Simulation summary

| Formula | Space group | System | Method | Remark | Result |
|---|---|---|---|---|---|
| Mg5STe4 | I-4m2 | (100) surface, 6.7 Å film | HSEsol | doubtful: the cells may differ in a second way, such as a distortion that only some of them made, so their differences needn't come from the stated change | ionization energy 6.1 eV |
| stannite Cu2CdSiTe4 | I-42m | palladium at the cadmium position, 1-in-4 replacement | r²SCAN | - | calculated largest gap near EF 0.589 eV; calculated energy of the lowest unoccupied state relative to the highest occupied state 0.000 eV |
| SrSiO3 | Pm-3m | cadmium at the silicon position, 1-in-8 replacement | r2SCANh | - | calculated largest gap near EF 2.256 eV; calculated energy of the lowest unoccupied state relative to the highest occupied state 1.621 eV; total magnetization of the cell 2 Bohr magnetons; maximum spin magnetic moment on a single atom 0.465 Bohr magnetons |
| CoPt5Ni4 | P4/mmm | - | GGA-PBEsol | - | net magnetization 0.6 μB/atom |
| FeAsO4 | Pmn21 | - | PBEsol+DMFT | not the ground state | largest paramagnetic-state d-shell local moment at long times 4.723 Bohr magnetons; maximum instantaneous local moment of a d shell 4.749 Bohr magnetons |
| Co6BGe2 | P-62m | neutral boron-on-germanium antisite, calculated in a cell of 27 atoms | PBEsol+DMFT | - | largest paramagnetic-state d-shell local moment at long times 0.559 Bohr magnetons; maximum instantaneous local moment of a d shell 1.521 Bohr magnetons |
| Ti3VS8 | Immm | - | GGA-PBEsol | - | E_form -1.1 eV/atom |
| Li2EuGeS4(100) slab | I-42m | d_slab = 9.7 Å | HISS | - | net magnetization 0.9 μB/atom |
| HfNiSi | R-3m | (10-11) surface, 10.5 Å film | GGA-PBEsol | - | vacuum work function 4.1 eV |
| KLiBr2(010) slab | Cmcm | d_slab = 7.2 Å | r²SCAN | - | calculated lowest direct band-gap energy E_dir 4.698 eV |
| SnGeSe2 | P21/m | - | vdW-DF-C09 | doubtful: it includes the strain energy of another functional's geometry | E_form -0.4 eV/atom |
| Sc4TaP3N2 | Imm2 | - | LDA | - | DOS near EF (about ±0.4 eV) 0.266 states/eV per atom |
| Ta3Mo5 | Im-3m | neutral missing tantalum atom, 32-atom cell, Ta-rich growth conditions | GGA-PBEsol | - | defect formation energy 4.9 eV |
| Ca2HFBr2 | P-4m2 | - | SevenNet-0+D3(BJ) (machine-learned potential) | - | c44 22.71 GPa; Poisson's ratio νH in the Hill approximation 0.257; longitudinal sound speed in the polycrystalline material 3.766 km s⁻¹; S-wave velocity of the polycrystalline material 2.153 km s⁻¹; Debye temperature from elastic constants 265.4 K |
| Rh8Ni | I4/mmm | (001) surface, 5.6 Å film | HSE | - | DOS near EF (about ±0.2 eV) 0.780 states/eV per atom |
| scheelite-type BaWO4 | - | - | GW (G0W0 from r2SCAN) | - | calculated largest gap near EF 7.213 eV; calculated energy of the lowest unoccupied state relative to the highest occupied state 7.213 eV |
| Sc3Cu(010) slab | Immm | d_slab = 9.5 Å | HSE | - | calculated band gap 0.0 eV |
| Ca2N | R-3m | carbon at the nitrogen position, 1-in-16 replacement | r²SCAN | - | substitutional energy 3.5 eV |
| WMoAl2N4(11-20) slab | P3m1 | d_slab = 4.5 Å | TASK | - | electron affinity χ 2.7 eV |
| Al6C3N2 | R-3m | platinum at the aluminum position (next to 1 C and 3 N), 1-in-24 replacement | LDA | doubtful: the moment doesn't fit the electron count, so bands are partly filled on this k-mesh | calculated energy of the lowest unoccupied state relative to the highest occupied state 0.000 eV |
| Ta4ReMo2Ir | Pmmm | - | GGA-PBEsol | doubtful: the cell and its end members may not have kept one structure | alloy formation enthalpy from the Pmmm parent compounds Ta4Mo3Ir and Ta4Re3Ir -35.98 meV/atom |
| hexagonal YSi2 | - | sodium at the silicon position, 2.78% Na doping | r²SCAN | - | cell length a 4.112 Å; length of lattice vector c 3.963 Å; mean dopant–neighbour distance over the 3 closest atoms 2.586 Å; change in cell volume per atom 1.064 % |
| Pd8AuSn2(001) slab | Immm | d_slab = 6.0 Å | r²SCAN | - | mean nearest-neighbour (NN) spacing 2.677 Å; z_max − z_min of the slab's atomic positions 4.336 Å; smallest interatomic separation 2.632 Å |
| TiAuGa2 | P4/mmm | - | PET-MAD-S 1.6 (machine-learned potential) | - | atomic volume 16 A^3/atom |
| In3Ga5P8 | Fmm2 | germanium at the gallium position (site 1 of 4), 1-in-10 replacement | BEEF-vdW | - | substitutional energy 1.5 eV |
| CoCu | R-3m | (10-11) surface, 6.4 Å film | PBEsol+DMFT | - | calculated band gap 0.0 eV |
| CoNiAl6 | P-6m2 | iron at the nickel position, 1-in-4 replacement | revTPSS | doubtful: it includes the strain energy of another functional's geometry | substitutional energy -0.5 eV |
| In5P2Sb3 | Cm | neutral missing phosphorus atom (site 2 of 2), 40-atom host supercell, chemical potentials taken from the elemental phases | GGA-PBEsol | doubtful | defect formation energy 1.9 eV |
| CaLa2Te3(10-10) slab | P-3m1 | d_slab = 15.5 Å | r2SCAN+SOC | - | vacuum work function 3.2 eV |
| purple plague (AuAl2) | Fm-3m | titanium at the gold position, 1-in-8 replacement | r²SCAN | - | mean dopant–neighbour distance over the 8 closest atoms 2.714 Å; change in cell volume per atom 1.365 % |
| Fe2CuAl3 | - | (110)-cut slab, approx. thickness 8 Å, Au instead of the outermost Cu | GGA-PBEsol | - | mean nearest-neighbour (NN) spacing 2.455 Å; out-of-plane distance between the outermost atoms 6.800 Å; distance from a substituted site to the nearest host atom in the film 2.577 Å |
| HfZrMoIr | F-43m | (110) surface, 6.9 Å film | TASK | - | DOS near EF (about ±0.2 eV) 1.012 states/eV per atom |